r2SCAN predicts that Cu<sub>2</sub>CrSnS<sub>4</sub> (P-42m, no. 111) has an a-axis lattice constant of 5.563 Å, a cell parameter along the c axis of 5.211 Å, a D<sub>calc</sub> of 4.387 g/cm³, a ⟨d<sub>NN</sub>⟩ of 2.335 Å and a mean interatomic distance between chromium and its 4 nearest neighbouring atoms of 2.384 Å.
HSE06 gives a Bi<sub>As</sub> center in Th3P4-type Th<sub>3</sub>As<sub>4</sub> (with 6.25% bismuth) an a-axis lattice constant of 8.905 Å, an average bond length at the dopant site (9 nearest neighbors) of 3.237 Å and a relative variation of the volume per atom of 1.740 %.
r2SCAN+D3(BJ) gives Cu<sub>2</sub>Bi<sub>2</sub>O<sub>2</sub>SSe (P4mm, no. 99) an a-axis lattice constant of 3.872 Å, a cell parameter along the c axis of 8.736 Å, a D<sub>calc</sub> of 8.722 g/cm³, a ⟨d<sub>NN</sub>⟩ of 2.348 Å and an average layer spacing d<sub>avg</sub> of 8.736 Å.
r2SCAN predicts that NaAgO (Cmme, no. 67) has an a-axis lattice constant of 5.638 Å, a unit-cell parameter b of 6.116 Å and a cell parameter along the c axis of 5.315 Å.
r2SCAN gives Fe5Co2Ni (Pm) an a-axis lattice constant of 2.458 Å, a unit-cell parameter b of 4.001 Å and a cell parameter along the c axis of 9.326 Å.
rVV10 gives Pt substituting for Si in InSiTe3 (P-31m) (1 in 6) an a-axis lattice constant of 7.204 Å, a cell parameter along the c axis of 7.130 Å, an average bond length at the dopant site (4 nearest neighbors) of 2.553 Å and a relative variation of the volume per atom of -0.821 %.
HSE06 gives an Y<sub>La</sub> center (7-fold site) in La<sub>3</sub>AuS<sub>6</sub> (P-1, no. 2) (substituted fraction x = 1/9) an a-axis lattice constant of 4.541 Å, a unit-cell parameter b of 6.827 Å, a cell parameter along the c axis of 8.495 Å, an average bond length at the dopant site (7 nearest neighbors) of 2.844 Å and a relative variation of the volume per atom of -1.355 %.
PBEsol predicts that In3Sn4 (I4/mmm) has an a-axis lattice constant of 3.532 Å and a cell parameter along the c axis of 29.28 Å.
HSE06+D3 gives Bi<sub>2</sub>Sb<sub>2</sub>S<sub>3</sub>Te<sub>3</sub> (Pm, no. 6) an a-axis lattice constant of 7.172 Å, a unit-cell parameter b of 4.126 Å, a cell parameter along the c axis of 10.48 Å, a D<sub>calc</sub> of 6.293 g/cm³, a ⟨d<sub>NN</sub>⟩ of 2.769 Å and a conventional unit-cell parameter β of 104.1 degrees.
r2SCAN predicts that Hf2TaMoSi2 (Pmn21) has an a-axis lattice constant of 3.525 Å, a unit-cell parameter b of 6.944 Å, a cell parameter along the c axis of 8.308 Å, a D<sub>calc</sub> of 11.27 g/cm³, a ⟨d<sub>NN</sub>⟩ of 2.608 Å and a minimum nearest-neighbour distance of 2.533 Å.
PBEsol predicts that a (100) film of TiNiSi<sub>2</sub> (~11 Å thick, indexed on the ordered crystal's axes) has an a-axis lattice constant of 3.564 Å, a unit-cell parameter b of 8.192 Å, a ⟨d<sub>NN</sub>⟩ of 2.396 Å and a height difference Δz between the highest and lowest atoms of 9.156 Å.
r2SCAN+D3(BJ) predicts that LaIBr (P21/m) has an a-axis lattice constant of 7.275 Å, a unit-cell parameter b of 4.211 Å, a cell parameter along the c axis of 7.256 Å, a D<sub>calc</sub> of 5.165 g/cm³, a ⟨d<sub>NN</sub>⟩ of 3.096 Å and a mean interatomic distance between lanthanum and its 6 nearest neighbouring atoms of 3.139 Å.
When PuOF (P4/nmm) is measured, a = 4.05, c = 5.72 Å (PbFCl type). PBEsol gives PuOF (plutonium oxyfluoride) (P4/nmm, no. 129) an a-axis lattice constant of 3.911 Å and a cell parameter along the c axis of 5.638 Å.
r2SCAN predicts that Mg<sub>3</sub>RhAg<sub>2</sub> (P4/mmm, no. 123) has an a-axis lattice constant of 3.166 Å, a cell parameter along the c axis of 10.12 Å, a D<sub>calc</sub> of 6.409 g/cm³, a ⟨d<sub>NN</sub>⟩ of 2.772 Å and a minimum nearest-neighbour distance of 2.675 Å.
r2SCAN predicts that Sn<sub>3</sub>Ge<sub>2</sub>Si<sub>7</sub> (Pm, no. 6) has an a-axis lattice constant of 7.078 Å, a unit-cell parameter b of 4.068 Å and a cell parameter along the c axis of 9.912 Å.
r2SCAN gives a Zr<sub>Sn</sub> center in chalcopyrite cadmium tin arsenide (with 12.5% zirconium) an a-axis lattice constant of 6.144 Å, a cell parameter along the c axis of 12.03 Å, an average bond length at the dopant site (4 nearest neighbors) of 2.607 Å and a relative variation of the volume per atom of -0.078 %.
r2SCAN gives ScPd4Ga2Al (R-3m) an a-axis lattice constant of 4.404 Å, a cell parameter along the c axis of 21.68 Å, a D<sub>calc</sub> of 8.717 g/cm³, a ⟨d<sub>NN</sub>⟩ of 2.610 Å and a minimum nearest-neighbour distance of 2.511 Å.
r2SCAN predicts that a Ga<sub>Ge</sub> center (next to 3 S) in Ge<sub>5</sub>SSe<sub>3</sub>Te (R3m, no. 160) (substituted fraction x = 1/20) has an a-axis lattice constant of 3.929 Å, a cell parameter along the c axis of 53.55 Å, an average bond length at the dopant site (3 nearest neighbors) of 2.720 Å and a relative variation of the volume per atom of -0.542 %.
r2SCAN predicts that a Li<sub>Cu</sub> center (site 5 of 6) in CoCu<sub>6</sub>Al<sub>3</sub> (P3m1, no. 156) (with 4.17% lithium) has an a-axis lattice constant of 2.661 Å, a cell parameter along the c axis of 20.41 Å, an average bond length at the dopant site (12 nearest neighbors) of 2.623 Å and a relative variation of the volume per atom of 0.325 %.
r2SCAN gives a Fe<sub>P</sub> center (site 1 of 2) in orthorhombic cadmium diphosphide (substituted fraction x = 1/16) an a-axis lattice constant of 9.986 Å, a unit-cell parameter b of 5.393 Å, a cell parameter along the c axis of 5.219 Å, an average bond length at the dopant site (2 nearest neighbors) of 2.224 Å and a relative variation of the volume per atom of 0.103 %.
PBEsol gives Sr substituting for Ba in Ba2MgAu6Al (R-3m) (1 in 6) an a-axis lattice constant of 6.858 Å, a cell parameter along the c axis of 17.93 Å, an average bond length at the dopant site (16 nearest neighbors) of 3.705 Å and a relative variation of the volume per atom of -0.523 %.
r2SCAN predicts that TlCu<sub>2</sub>BiCl<sub>6</sub> (R-3, no. 148) has an a-axis lattice constant of 6.909 Å and a cell parameter along the c axis of 21.45 Å.
r2SCAN predicts that PtPd<sub>2</sub>Te<sub>6</sub> (P-3m1, no. 164) has an a-axis lattice constant of 4.068 Å and a cell parameter along the c axis of 15.84 Å.
r2SCAN gives TiNb<sub>5</sub>C<sub>2</sub>N<sub>4</sub> (P1, no. 1) an a-axis lattice constant of 3.116 Å, a unit-cell parameter b of 6.245 Å and a cell parameter along the c axis of 6.993 Å.
r2SCAN predicts that Ge<sub>3</sub>Sn<sub>3</sub>Si<sub>2</sub> (Cm, no. 8) has an a-axis lattice constant of 8.404 Å, a unit-cell parameter b of 8.416 Å, a cell parameter along the c axis of 7.266 Å, a D<sub>calc</sub> of 4.985 g/cm³, a ⟨d<sub>NN</sub>⟩ of 2.479 Å and a conventional unit-cell parameter β of 125.2 degrees.
PBEsol predicts that Au<sub>7</sub>AgIn<sub>6</sub>Sn<sub>2</sub> (Pmm2, no. 25) has an a-axis lattice constant of 3.640 Å, a unit-cell parameter b of 8.651 Å and a cell parameter along the c axis of 10.50 Å.
r2SCAN predicts that Cd substituting for Ru in RuO2 (P42/mnm) (25% Cd) has an a-axis lattice constant of 4.588 Å, a cell parameter along the c axis of 3.164 Å, an average bond length at the dopant site (6 nearest neighbors) of 2.190 Å and a relative variation of the volume per atom of 6.787 %.
As measured, W (Im-3m) has a = 3.16 Å (bcc, pyrolytic deposit) and a density of 19.3 g/cm³ (cubic). r2SCAN predicts that W (Im-3m) has an a-axis lattice constant of 3.168 Å, a D<sub>calc</sub> of 19.20 g/cm³, a ⟨d<sub>NN</sub>⟩ of 2.744 Å and a mean interatomic distance between tungsten and its 8 nearest neighbouring atoms of 2.744 Å.
r2SCAN predicts that an As<sub>N</sub> center (next to 4 In and 2 Sc) in YSc<sub>2</sub>In<sub>3</sub>N<sub>6</sub> (Pmmm, no. 47) (substituted fraction x = 1/24) has an a-axis lattice constant of 3.307 Å, a unit-cell parameter b of 4.753 Å, a cell parameter along the c axis of 9.924 Å, an average bond length at the dopant site (6 nearest neighbors) of 2.545 Å and a relative variation of the volume per atom of 3.273 %.
HSE06 gives Ba<sub>3</sub>SrO<sub>4</sub> (Cmmm, no. 65) an a-axis lattice constant of 7.702 Å, a unit-cell parameter b of 10.88 Å, a cell parameter along the c axis of 3.846 Å, a D<sub>calc</sub> of 5.807 g/cm³, a ⟨d<sub>NN</sub>⟩ of 2.693 Å and a mean interatomic distance between barium and its 6 nearest neighbouring atoms of 2.739 Å.
r2SCAN predicts that a Fe<sub>Mn</sub> center (14-fold site) in Mn<sub>4</sub>Co<sub>5</sub>Ni (P4/mmm, no. 123) (with 12.5% iron) has an a-axis lattice constant of 2.849 Å, a cell parameter along the c axis of 14.14 Å, an average bond length at the dopant site (14 nearest neighbors) of 2.625 Å and a relative variation of the volume per atom of -0.141 %.
PBEsol predicts that CaH<sub>4</sub>O<sub>2</sub>Br<sub>2</sub> (C2/m, no. 12) has an a-axis lattice constant of 9.380 Å, a unit-cell parameter b of 9.065 Å, a cell parameter along the c axis of 4.227 Å, a D<sub>calc</sub> of 2.353 g/cm³, a ⟨d<sub>NN</sub>⟩ of 1.423 Å and a conventional unit-cell parameter β of 112.1 degrees.